{"formula": "Al2TeS2", "sg": "I41md, tetragonal", "xc": "strained cells' stresses (r²SCAN+rVV10)", "longitudinal modulus used as AMSET input [GPa]": 65}
{"formula": "calcium scandium telluride (CaSc2Te4)", "sg": "C2/m, monoclinic", "case": "temperature: 300, bands: hse06, carriers: holes, doping: 19", "xc": "strained cells' stresses (r²SCAN+rVV10)", "longitudinal modulus used as AMSET input [GPa]": 67}
{"formula": "barium gold oxide (Ba4Au2O7)", "sg": "P21/c, monoclinic", "xc": "strained cells' stresses (r²SCAN+U)", "longitudinal modulus used as AMSET input [GPa]": 135}
{"formula": "magnesium zinc telluride (Mg2ZnTe3)", "sg": "Cc, monoclinic", "xc": "strained cells' stresses (r²SCAN)", "longitudinal modulus used as AMSET input [GPa]": 63}